r2SCAN-D4//ωB97X-D3(BJ) run on dissociative attachment process e + CH₂SiH₃ → H + SiH₃CH⁻ in the gas phase, parent molecule: silylmethyl radical (remark: not checked against measurements) finished: E_th (thermochemical, 0 K) = 3.23 eV
r²SCAN run on amorphous 5:1:6 indium-gallium-zinc oxide, Ga atom (neighbours O at 1.81, 1.82 and 1.84 Å; H at 1.65 Å; nearest metal In at 3.10 Å; 1.65 Å from the defect) at an O vacancy holding one H (charge +1; as H on metal; the missing O was bonded to 1 In, 1 Ga and 1 Zn; nearest metals Ga at 1.8 Å, In at 2.0 Å, Zn at 2.8 Å, In at 3.4 Å and Zn at 3.7 Å) (remark: such values missed their lab check; a learned potential made the glass) finished: C_Q (e²qQ/h) of ⁷¹Ga = 13.9 MHz, asymmetry parameter of the nuclear quadrupole interaction = 0.78
ωB97M-V//r2SCAN+rVV10 run on amorphous HfO2 with 6.7 OH per nm², HfI4 adsorbed on a full inhibitor layer of trimethoxy(propyl)silane (bound by Si(nPr)(OMe)3 + H* → SiC5H13O2* + CH4O; 2.5 per nm²), less one molecule per cell,, 1.19 nm² cell (remark: not checked against measurements; includes a rearrangement of the surface; one patch of a glass that a learned potential made) finished: molecular adsorption energy (negative if bound) = -1.72 eV
r2SCAN+rVV10 run on hydroxylated monoclinic ZrO2(-111), with 4.5 bridging OH per nm², etch step HCl(g) → Cl (on 1 Zr) + H (on 1 O) (HCl splitting its H-Cl bond, starting over Zr and O), 1.33 nm² cell (remark: not checked against measurements; no saddle was found) finished: forward barrier from the starting geometry of the path = 0.00 eV
PBEsol + Boltzmann transport run on AlTa₃C₂ MAX phase (remark: the same calculation in r2SCAN missed its lab check) finished: electrical resistivity due to phonon scattering at 373 K, current along a = 29.0 μΩ·cm, electrical resistivity due to phonon scattering at 373 K, current along c = 43.0 μΩ·cm, direction-averaged phonon-limited resistivity at 373 K = 32.6 μΩ·cm
HSE run on diamond cubic Si (space group Fd3̄m), defect pair of Ga on a lattice site and Al on a lattice site, in its lowest form at each charge finished: change in charged-state formation energy at E_F = VBM, q = -1, hydrostatic ΔV/V = -1.5% = 83 meV, change in charged-state formation energy at E_F = VBM, q = -1, hydrostatic ΔV/V = +1.5% = -84 meV, change in defect formation energy at -2% biaxial strain in the (001) plane, most favorable orientation, charge state -1, Fermi level at the VBM = 12 meV, change in defect formation energy at +2% biaxial strain in the (001) plane, most favorable orientation, charge state -1, Fermi level at the VBM = -334 meV, strain-induced shift in formation energy for the lowest-energy defect orientation, uniaxial stress along [110], -1% strain, q = -1, E_F = E_VBM = -73 meV, strain-induced shift in formation energy for the lowest-energy defect orientation, uniaxial stress along [110], +1% strain, q = -1, E_F = E_VBM = -98 meV
r2SCAN+rVV10 run on densified amorphous SiO2, one NH3 molecule, at one cell's bottleneck, in a ring of 11 Si and 11 O atoms, centred 2.13 Å from the nearest atom of the undisturbed glass, closest contact H to O 1.93 Å, at the transition state (remark: the glass is a bond-switching model; a lower path may be missing) finished: harmonic vibrational frequency of the guest's highest mode with the glass atoms frozen = 3640 cm^-1, 2nd highest harmonic frequency of the guest (host atoms fixed) = 3600 cm^-1, ω_harm of the guest (3rd highest mode, fixed host) = 3480 cm^-1, harmonic wavenumber ν̃ of the 4th highest guest mode in a rigid glass matrix = 1650 cm^-1, harmonic wavenumber ν̃ of the 5th highest guest mode in a rigid glass matrix = 1640 cm^-1, harmonic wavenumber ν̃ of the 6th highest guest mode in a rigid glass matrix = 1080 cm^-1
HSE06-D3(BJ)//r2SCAN+rVV10 run on α-AlF3(01-12) at its fivefold site, reaction Al* + 3 F* + Hhfac(g) → Al vacancy + AlF2(hfac)(g) + HF(g) at a top Al atom (originally bonded to 5 F), 1.92 nm² cell (remark: r2SCAN+rVV10 missed its lab check on which materials etch) finished: overall reaction energy per removed atom = 4.30 eV
B3LYP-D4/C-PCM with no outer waters run on [MoCl₃(OH)₂(H₂O)]⁻ anion in water, octahedral, triplet finished: length of the shortest Mo–Cl bond = 2.434 Å, greatest distance from Mo to a bonded Cl atom = 2.457 Å, smallest Mo–O bond length to a hydroxido ligand = 1.904 Å, longest Mo–OH bond length = 1.929 Å, Mo–O(water) bond distance = 2.304 Å
r2SCAN with semicore states run on amorphous InGaZnO4 (cooled at 3 K/ps), O atom (bonded to 1 In, 2 Ga and 1 Zn at 1.88 to 2.41 Å), defect-free, quenched sample 8 (remark: such values missed their lab check; a learned potential made the glass) finished: ¹⁷O C_Q = 4.18 MHz
HISS run on F-for-O substitution in amorphous In-Ga oxide with 1 In to every 1 Ga, at an O site originally bonded to Ga at 1.83 Å, In at 2.09 Å, In at 2.10 Å (remark: a learned potential made the glass; not checked against measurements; one site in one model; the ion has left its site, so it's more like an interstitial near a neutral vacancy) finished: transition level ε(+/−) measured down from the CBM = -0.37 eV
RPBE on r2SCAN geometries run on IrAl (space group Pm-3m), Pd on Ir's site at the antiphase boundary on (110), with a shift of 1/2[1-11], after sliding sideways from the ideal structure (remark: not checked against measurements) finished: segregation energy at the site closest to the fault plane (negative = bound) = -0.656 eV
r2SCAN+rVV10//rev-vdW-DF2 run on Co/Si-terminated CoSi(100) with adsorbed SiH₃SiH (remark: the same calculation in rev-vdW-DF2 missed its lab check; the slab's lower magnetic state isn't used) finished: ΔE_f [SiH₄(g)/H₂(g) reference] = -2.14 eV
r²SCAN run on Ti (space group P63/mmc), F migration by the interstitial mechanism, at the highest saddle for diffusion in three dimensions, F next to 4 Ti finished: ħω of F (softer of two modes perpendicular to the path, fixed host) = 50 meV, vibrational quantum of F for the higher of two modes orthogonal to the reaction coordinate (rigid host) = 56 meV
r2SCAN-D4//ωB97X-D3(BJ) run on formation of the CH₂F⁺/CF₂⁻ ion pair in electron collisions with free CH₂FCF₂ molecules, parent molecule: 1,1,2-trifluoroethyl radical (remark: not checked against measurements) finished: E_th (thermochemical, 0 K) = 11.39 eV
GGA-PBEsol run on Cu (space group Fm3̄m), solute element Ru at the (100)-oriented free surface, unreconstructed, with the step along [011], on the vicinal (9 -1 1) surface with terraces 11.4 Å wide, one Ru per 7.6 Å of step, with Ru in place of a top-layer Cu atom at the step's foot finished: magnetic moment on the Ru atom = 0.0 μ_B